## Cu substituting for W at the coincidence interface of tetragonal WSi2(110) with Ti-terminated TiN(111), one solute atom per 0.71 nm², matched at 4:9 surface cells, rotated by 0.2°, TiN strained by 1.2% and 0.4%
RPBE results
remark: the same calculation in r2SCAN missed its lab check; an idealized interface, with no sites tried inside the TiN; the conductor would break within itself first
Rice-Wang change in the work of separation per solute atom (negative if embrittling) (solute on the WSi2 fracture surface): -0.73 eV

## (01-12)-oriented InF3 surface, reaction In* + TMEDA(g) → In(TMEDA)* (TMEDA = tetramethylethylenediamine) at a top In atom (originally bonded to 6 F), 1.17 nm² surface cell
rev-vdW-DF2//r²SCAN+rVV10 results
remark: not checked against measurements
reaction energy of the ligand's uptake: -2.07 eV

## iodine-passivated Si(100)-2×1 surface with one iodine atom on each dimer atom, etch step (*Si)2(*SiI)SiI + HI(g) → (*Si)(*SiI)SiI2 + *SiH (HI breaking the Si-Si back bond), 1.18 nm² surface cell
r²SCAN+rVV10 results
remark: includes the strain of a crowded layer
length of the new Si-I bond in the product: 2.48 Å
length of the new Si-H bond in the product: 1.49 Å

## CH3C(CH3)NH adsorbed on the W(110) surface
optB88-vdW//rev-vdW-DF2 results
remark: the same calculation in rev-vdW-DF2 missed its lab check
adsorption energy (negative if bound): -2.24 eV
formation energy (against CH4(g), NH3(g) and H2(g)): 0.84 eV

## the gas-phase dissociation SbPhCl2⁺ → SbPhCl + Cl⁺
ωB97M-V//ωB97X-D3(BJ) results
remark: not checked against measurements
dissociation energy at 0 K: 7.35 eV

## oxygen vacancy near the a-Al2O3/a-InGa3Zn2O8 interface, 1.1 Å from interface 1 on the amorphous InGa3Zn2O8 side
DFT (r2SCAN) results
remark: one site in one model; shallow levels aren't counted; a lower structure may be missing
stable charge across the gap of amorphous InGa3Zn2O8: 2 e

## hydroxylated monoclinic ZrO2 (-111) surface with a bridging OH density of 4.5 nm⁻², (1-ethyl-1,4-cyclohexadiene)(ethylbenzene)ruthenium adsorbed, in-plane cell area 1.33 nm², pressure of the gas 10 Pa
transition-state theory on ωB97M-V//r²SCAN+rVV10 results
remark: not checked against measurements
log10 of the equilibrium fractional coverage by the intact molecule, ignoring reactions (250 °C): -3.3

## hydroxylated monoclinic HfO2(-111), with 2.3 terminal OH and 2.3 bridging OH per nm², surface Hf atom (bonded to 6 O and H; 1.6 Å below the adsorbate-free surface's top heavy atom) beside the adsorbed product of the step O-Hf(NEtMe)3* → O-HfH(NEtMe)2* + MeN=CHMe (earlier: Hf(NEtMe)4 binds at O-H and loses NEtMe as HNEtMe), coverage 0.76 per nm²
r²SCAN on r²SCAN+rVV10 geometries results
remark: the product may have lower forms
Bader charge of Hf (ground state): 2.61 e
Bader charge of Hf (with the core hole, counting its charge): 2.73 e

## ReO2 + F⁺ + 2e⁻ channel in the electron ionization of gas-phase ReO2F
PBE0-D3(BJ)//ωB97X-D3(BJ) results
remark: not checked against measurements
thermochemical threshold energy at 0 K: 23.27 eV

## clean (010)-oriented NiSi surface (Pnma convention, b shorter than a and c), surface Ni atom (bonded to 4 Si, and to Cl of the adsorbate; 0.2 Å above the adsorbate-free surface's top heavy atom) beside intact adsorbed SiMe3Cl, θ = 0.89 nm⁻²
r²SCAN+rVV10 results
remark: the thin slab distorts; the surface is metastable, as it has a lower form; at best metastable, as a reacted form is lower
shortest bond length Ni-Si: 2.24 Å
longest bond length Ni-Si: 2.36 Å
bond length Ni-Cl (to the adsorbate): 2.44 Å

## amorphous InGaZnO4 of low density (5.24 g/cm³), O atom (bonded to 2 In and 2 Zn; 3.01 Å from the defect) at an O vacancy holding one H (charge -1; as H on metal; the missing O was bonded to 2 In and 1 Ga; nearest metals In at 1.6 Å, In at 2.0 Å, In at 2.9 Å, In at 3.5 Å and Ga at 3.5 Å)
DFT (r2SCAN) results
remark: such values missed their lab check; a learned potential made the glass; metals trap two of the electrons, and in HSE06 such forms are almost never as stable as charge +1
quadrupole coupling C_Q of ¹⁷O: 3.73 MHz
field-gradient asymmetry η: 0.56

## pair of neutral Na and W atoms in vacuum, head-on impact, CM-frame energies, lowest electronic state obtained
scalar-relativistic r²SCAN results
remark: not checked against measurements
distance of closest approach (at 300 eV): 0.740 Å
distance of closest approach (at 1000 eV): 0.527 Å
distance of closest approach (at 3000 eV): 0.3621 Å